Within DFT-r2SCAN, Sr$_{2}$ZnGaN in P2$_{1}$/m is found to have a mean Bader basin volume V$_{Bader}$ of Sr of 20.4 Å³, a mean Bader basin volume V$_{Bader}$ of Zn of 22.2 Å³, a mean Bader basin volume V$_{Bader}$ of Ga of 37.4 Å³ and a mean Bader basin volume V$_{Bader}$ of N of 19.0 Å³.

Within DFT-r2SCAN, Ag$_{8}$Au$_{2}$Sn in C2/m is found to have an elastic modulus c$_{11}$ of 146 GPa, an elastic modulus c$_{12}$ of 95.7 GPa, an elastic modulus c$_{13}$ of 72.1 GPa, an elastic modulus c$_{22}$ of 123 GPa, an elastic modulus c$_{23}$ of 95.2 GPa and an elastic modulus c$_{33}$ of 146 GPa.

Within DFT-r2SCAN, Cu$_{2}$ZnSnSe$_{2}$S$_{2}$ in Fmm2 is found to have a zz component of the S electric-field-gradient tensor in its principal axis system of 10.1 ×10²¹ V/m², a sulfur electric field gradient (EFG) asymmetry parameter of 0.21, an abs(C$_{Q}$) for S of 16.9 MHz and a max. NQR freq. (S) of 8.52 MHz.

Within DFT-r2SCAN, the 121Sb Mössbauer spectrum of Pa$_{2}$MgSb$_{2}$N$_{2}$ in C2/m is found to have a Sb isomer shift relative to InSb of 0.78 mm/s, an eQV_zz(Sb) of 0.54 mm/s, a zz component of the Sb electric-field-gradient tensor in its principal axis system of -1.22 ×10²¹ V/m² and an antimony electric field gradient (EFG) asymmetry parameter of 0.74.